Computed values

## amorphous Ga-Zn oxide (Ga:Zn = 1:2), Zn atom (bonded to 4 O; 2.95 Å from the defect) at an O vacancy (charge +2; the missing O was bonded to 1 Ga and 2 Zn; nearest metals Zn at 2.1 Å, Zn at 2.1 Å, Ga at 2.5 Å, Zn at 2.9 Å and Zn at 3.3 Å)
DFT-r2SCAN results
remark: not checked against measurements; a learned potential made the glass; includes a lasting rearrangement of the glass; without the cell's charged background, about 0.2 eV higher per unit of positive charge; with the core hole its sign may differ
initial-state Zn 1s core-level binding energy shift relative to the Zn average in the defect-free film: 0.08 eV
defect-induced initial-state shift in the Zn 1s binding energy of the same atom: 0.16 eV

## amorphous Ga-Zn oxide (Ga:Zn = 1:5), Zn atom (bonded to 4 O; to 3 O without the defect; 2.53 Å from the defect) at interstitial H (charge -1; as a hydroxyl; nearest metals Zn at 2.4 Å, Zn at 2.5 Å, Zn at 2.5 Å, Zn at 2.6 Å and Ga at 2.8 Å)
DFT-r2SCAN results
remark: not checked against measurements; a learned potential made the glass; metals trap two of the electrons, and in HSE06 such forms are almost never as stable as charge +1; includes a lasting rearrangement of the glass; without the cell's charged background, about 0.2 eV higher per unit of positive charge; with the core hole its sign may differ
initial-state Zn 1s core-level binding energy shift relative to the Zn average in the defect-free film: -0.17 eV
defect-induced initial-state shift in the Zn 1s binding energy of the same atom: -0.29 eV

## amorphous oxide of In and Zn in the atomic ratio 1:3, Zn atom (bonded to 4 O; 3.74 Å from the defect) at interstitial H (charge -1; as H on metal; nearest metals Zn at 1.6 Å, Zn at 2.4 Å, Zn at 2.4 Å, Zn at 2.7 Å and Zn at 3.2 Å)
DFT-r2SCAN results
remark: not checked against measurements; a learned potential made the glass; usually not the lowest form at this charge; includes a lasting rearrangement of the glass; without the cell's charged background, about 0.2 eV higher per unit of positive charge; with the core hole its sign may differ
initial-state Zn 1s core-level binding energy shift relative to the Zn average in the defect-free film: -0.19 eV
defect-induced initial-state shift in the Zn 1s binding energy of the same atom: 0.04 eV

## amorphous In-Ga-Zn oxide (In:Ga:Zn = 5:1:6), Zn atom (bonded to 4 O; to 5 O without the defect; 2.35 Å from the defect) at an O vacancy (charge 0; the missing O was bonded to 2 In and 2 Zn; nearest metals In at 1.6 Å, In at 1.9 Å, Zn at 2.3 Å, Zn at 2.7 Å and Zn at 2.9 Å)
DFT-r2SCAN results
remark: not checked against measurements; a learned potential made the glass; with the core hole its sign may differ
initial-state Zn 1s core-level binding energy shift relative to the Zn average in the defect-free film: 0.09 eV
defect-induced initial-state shift in the Zn 1s binding energy of the same atom: 0.47 eV

## a-In–Ga–Zn–O with cation ratio In:Ga:Zn = 4:1:1, Zn atom (bonded to 5 O; to 4 O without the defect; 3.96 Å from the defect) at an O vacancy (charge +2; the missing O was bonded to 3 In; nearest metals In at 2.3 Å, In at 2.5 Å, In at 2.8 Å, In at 3.0 Å and In at 3.1 Å)
DFT-r2SCAN results
remark: not checked against measurements; a learned potential made the glass; without the cell's charged background, about 0.2 eV higher per unit of positive charge; with the core hole its sign may differ
initial-state Zn 1s core-level binding energy shift relative to the Zn average in the defect-free film: 0.04 eV
defect-induced initial-state shift in the Zn 1s binding energy of the same atom: -0.02 eV

## amorphous In-Zn oxide (In:Zn = 1:2), Zn atom (bonded to 4 O; 3.62 Å from the defect) (the lower in shift of 2 such) at interstitial H (charge -1; as H on metal; nearest metals Zn at 1.7 Å, Zn at 1.7 Å, Zn at 2.6 Å, Zn at 2.7 Å and Zn at 2.9 Å)
DFT-r2SCAN results
remark: not checked against measurements; a learned potential made the glass; usually not the lowest form at this charge; includes a lasting rearrangement of the glass; without the cell's charged background, about 0.2 eV higher per unit of positive charge; with the core hole its sign may differ
initial-state Zn 1s core-level binding energy shift relative to the Zn average in the defect-free film: -0.34 eV
defect-induced initial-state shift in the Zn 1s binding energy of the same atom: -0.09 eV

## amorphous Ga-Zn oxide (Ga:Zn = 1:1), Zn atom (bonded to 4 O; 3.25 Å from the defect) at interstitial H (charge -1; as H on metal; nearest metals Ga at 1.6 Å, Zn at 2.2 Å, Ga at 2.5 Å, Zn at 2.9 Å and Zn at 3.0 Å)
DFT-r2SCAN results
remark: not checked against measurements; a learned potential made the glass; usually not the lowest form at this charge; without the cell's charged background, about 0.2 eV higher per unit of positive charge; with the core hole its sign may differ
initial-state Zn 1s core-level binding energy shift relative to the Zn average in the defect-free film: 0.74 eV
defect-induced initial-state shift in the Zn 1s binding energy of the same atom: -0.31 eV

## a-In–Ga–Zn–O with cation ratio In:Ga:Zn = 2:1:1, Zn atom (bonded to 6 O; 2.72 Å from the defect) at interstitial H (charge +1; as a hydroxyl; nearest metals Zn at 2.5 Å, In at 2.6 Å, Zn at 2.7 Å, Ga at 2.9 Å and Zn at 2.9 Å)
DFT-r2SCAN results
remark: not checked against measurements; a learned potential made the glass; includes a lasting rearrangement of the glass; without the cell's charged background, about 0.2 eV higher per unit of positive charge; with the core hole its sign may differ
initial-state Zn 1s core-level binding energy shift relative to the Zn average in the defect-free film: -0.28 eV
defect-induced initial-state shift in the Zn 1s binding energy of the same atom: 0.11 eV

## amorphous oxide of In and Zn in the atomic ratio 5:1, Zn atom (bonded to 5 O; to 4 O without the defect; 2.50 Å from the defect) at interstitial H (charge +1; as a hydroxyl; nearest metals Zn at 2.5 Å, In at 2.6 Å, In at 2.6 Å, In at 3.0 Å and Zn at 3.2 Å)
DFT-r2SCAN results
remark: not checked against measurements; a learned potential made the glass; without the cell's charged background, about 0.2 eV higher per unit of positive charge; with the core hole its sign may differ
initial-state Zn 1s core-level binding energy shift relative to the Zn average in the defect-free film: 0.31 eV
defect-induced initial-state shift in the Zn 1s binding energy of the same atom: 0.31 eV

## amorphous oxide of Ga and Zn in the atomic ratio 2:1, Zn atom (bonded to 4 O; 3.13 Å from the defect) at interstitial H (charge -1; as H on metal; nearest metals Zn at 1.6 Å, Zn at 1.7 Å, Zn at 2.8 Å, Ga at 3.0 Å and Zn at 3.1 Å)
DFT-r2SCAN results
remark: not checked against measurements; a learned potential made the glass; usually not the lowest form at this charge; without the cell's charged background, about 0.2 eV higher per unit of positive charge; with the core hole its sign may differ
initial-state Zn 1s core-level binding energy shift relative to the Zn average in the defect-free film: 0.08 eV
defect-induced initial-state shift in the Zn 1s binding energy of the same atom: 0.05 eV

## amorphous form of InGaZnO4, Zn atom (bonded to 4 O; to 3 O without the defect; 2.56 Å from the defect) at interstitial H (charge +1; as a hydroxyl; nearest metals Zn at 2.6 Å, In at 2.6 Å, Ga at 2.6 Å, In at 2.7 Å and Zn at 2.8 Å)
DFT-r2SCAN results
remark: not checked against measurements; a learned potential made the glass; includes a lasting rearrangement of the glass; without the cell's charged background, about 0.2 eV higher per unit of positive charge; with the core hole its sign may differ
initial-state Zn 1s core-level binding energy shift relative to the Zn average in the defect-free film: 0.20 eV
defect-induced initial-state shift in the Zn 1s binding energy of the same atom: -0.71 eV

## a-In–Ga–Zn–O with cation ratio In:Ga:Zn = 2:1:3, Zn atom (bonded to 4 O; 3.79 Å from the defect) at an O vacancy (charge +2; the missing O was bonded to 3 In and 1 Zn; nearest metals In at 2.3 Å, In at 2.3 Å, In at 2.4 Å, Zn at 2.8 Å and Zn at 3.3 Å)
DFT-r2SCAN results
remark: not checked against measurements; a learned potential made the glass; without the cell's charged background, about 0.2 eV higher per unit of positive charge; with the core hole its sign may differ
initial-state Zn 1s core-level binding energy shift relative to the Zn average in the defect-free film: 0.62 eV
defect-induced initial-state shift in the Zn 1s binding energy of the same atom: 0.36 eV